Crystal	Space group	System	Method	Result
tetragonal Ga$_2$SeSi	I$\bar{4}$2d	+0.5% equibiaxial strain in (100)	r²SCAN	lowest zone-centre optic mode frequency (negative when imaginary) 74.17 1/cm; ⟨ε$_∞$⟩ 11.08; polarization-averaged long-wavelength refractive index 3.329
orthorhombic GeO$_4$Ti	Cmmm	lattice parameters set to GeSiO$_4$ values	r²SCAN	lowest zone-centre optic mode frequency (negative when imaginary) -129.6 1/cm
rhombohedral AlB$_3$Ga$_3$N$_7$	R3m	under an applied pressure of 12 GPa	r²SCAN	lowest zone-centre optic mode frequency (negative when imaginary) 81.87 1/cm; average κ$_L$ at 300 K 17.11 W/(m K); κ$_L$ perpendicular to c at 300 K 14.39 W/(m K); lattice thermal conductivity parallel to c (300 K) 22.55 W/(m K); average lattice thermal conductivity of the isotopically pure crystal at 300 K 17.35 W/(m K)
orthorhombic CGe$_3$Sn$_2$V$_2$	Pmm2	lattice parameters set to Sn$_2$Si$_2$CGe$_3$ values	GGA-PBEsol	lowest zone-centre optic mode frequency (negative when imaginary) -55.17 1/cm
cubic AuBaBiSr	F$\bar{4}$3m	-	DFT-LDA	lowest zone-centre optic mode frequency (negative when imaginary) 37.61 1/cm
tetragonal LiPSe$_4$Zn	I$\bar{4}$	-	MACE-MPA-0 (machine-learned potential)	lowest zone-centre optic mode frequency (negative when imaginary) 38.28 1/cm
CaPdSi	P4/nmm	-	HSE	lowest zone-centre optic mode frequency (negative when imaginary) 92.74 1/cm
full-Heusler Fe$_2$GeTi	Fm$\bar{3}$m	-	DFT-LDA	lowest zone-centre optic mode frequency (negative when imaginary) 260.8 1/cm
cubic Fe$_5$Hf	F$\bar{4}$3m	+2.4% axial strain in the [110] direction	r²SCAN	lowest zone-centre optic mode frequency (negative when imaginary) 152.1 1/cm
cubic IrMgRuTi	F$\bar{4}$3m	-1% equibiaxial strain in (111)	GGA-PBEsol	lowest zone-centre optic mode frequency (negative when imaginary) 162.0 1/cm
Sr3Zn3BiAs2H3	R3	at 2.5 GPa	PET-OMat-S (machine-learned potential)	lowest zone-centre optic mode frequency (negative when imaginary) 66.88 1/cm
tetragonal GaPt$_4$Si	P4/mmm	-	GGA-PBEsol	lowest zone-centre optic mode frequency (negative when imaginary) 94.40 1/cm; ab-plane electron-phonon resistivity at 300 K 3.005 μΩ·cm; c-axis ρ$_e$-ph at 300 K 2.890 μΩ·cm; EPC constant λ 0.098; mean free path of electrons at 300 K 61.05 nm
rhombohedral Ag3AuTe2	R32	-	PET-OMAD-S+D3(BJ) (machine-learned potential)	lowest zone-centre optic mode frequency (negative when imaginary) -38.81 1/cm
tetragonal Al$_2$Te$_4$Zn	P$\bar{4}$2m	-	GGA-PBEsol	lowest zone-centre optic mode frequency (negative when imaginary) 57.59 1/cm; ⟨ε$_∞$⟩ 8.771; polarization-averaged long-wavelength refractive index 2.962; optical birefringence (extraordinary minus ordinary) 0.015
L12 Pd$_3$Pt	-	-3% equibiaxial strain in (001)	r²SCAN	lowest zone-centre optic mode frequency (negative when imaginary) 123.7 1/cm
As4S5	P21/m	at 4 GPa	HSE06+D3(BJ)	lowest zone-centre optic mode frequency (negative when imaginary) 38.13 1/cm
orthorhombic MgNi$_5$	Cmmm	-	EAM (force field)	lowest zone-centre optic mode frequency (negative when imaginary) 58.11 1/cm
hexagonal S$_2$Se$_2$SnW	P$\bar{6}$m2	-	DFT-LDA	lowest zone-centre optic mode frequency (negative when imaginary) 39.10 1/cm
trigonal MgPb$_2$Se$_3$	P$\bar{3}$m1	+2.4% equibiaxial strain in (0001)	GGA-PBEsol	lowest zone-centre optic mode frequency (negative when imaginary) 48.85 1/cm; average κ$_L$ at 300 K 0.949 W/(m K); κ$_L$ perpendicular to c at 300 K 0.891 W/(m K); lattice thermal conductivity parallel to c (300 K) 1.065 W/(m K); average lattice thermal conductivity of the isotopically pure crystal at 300 K 0.951 W/(m K)
monoclinic AcRb$_2$S$_4$Y	P2/m	-	r²SCAN	lowest zone-centre optic mode frequency (negative when imaginary) 58.04 1/cm; ⟨ε$_∞$⟩ 4.229; polarization-averaged long-wavelength refractive index 2.057
Ta3In	Pm-3n	-	PET-OMAD-S (machine-learned potential)	lowest zone-centre optic mode frequency (negative when imaginary) 66.46 1/cm
Si2Ge3C	Imm2	at 10 GPa	r²SCAN	lowest zone-centre optic mode frequency (negative when imaginary) 90.42 1/cm
trigonal As$_2$Ga$_3$InP$_2$	P3m1	under an applied pressure of 4 GPa	DFT-LDA	lowest zone-centre optic mode frequency (negative when imaginary) 42.37 1/cm
MgHfPd2	Fm-3m	-	HSE	lowest zone-centre optic mode frequency (negative when imaginary) 96.89 1/cm
rhombohedral Al$_4$AsInSb$_4$	R3m	-1.5% axial strain in the [11$\bar{2}$0] direction	r²SCAN	lowest zone-centre optic mode frequency (negative when imaginary) 31.54 1/cm
rhombohedral C$_3$GeSi$_6$	R3m	-	GGA-PBEsol	lowest zone-centre optic mode frequency (negative when imaginary) 82.40 1/cm
rhombohedral Co$_2$Ge$_2$STe$_3$	R3m	-	GGA-PBEsol	lowest zone-centre optic mode frequency (negative when imaginary) 26.22 1/cm
rhombohedral Ga$_2$Mg$_3$O$_6$	R3m	(0001) biaxial strain, ε$_∥$ = -2.4%, ε$_⊥$ = 0	GGA-PBEsol	lowest zone-centre optic mode frequency (negative when imaginary) 57.42 1/cm; ⟨ε$_∞$⟩ 3.554; polarization-averaged long-wavelength refractive index 1.885; optical birefringence (extraordinary minus ordinary) -0.046
Ti3S5Se	Cm	on the lattice of Ge3S5Se	r2SCAN+rVV10	lowest zone-centre optic mode frequency (negative when imaginary) 73.00 1/cm
C40 Si$_2$W	-	+0.8% axial strain in the [11$\bar{2}$0] direction	r²SCAN	lowest zone-centre optic mode frequency (negative when imaginary) 159.8 1/cm
BaSrBiI	R3m	-	optB88-vdW	lowest zone-centre optic mode frequency (negative when imaginary) 50.15 1/cm
GaAlP2	C2/m	at 1 GPa	GGA-PBEsol	lowest zone-centre optic mode frequency (negative when imaginary) 69.31 1/cm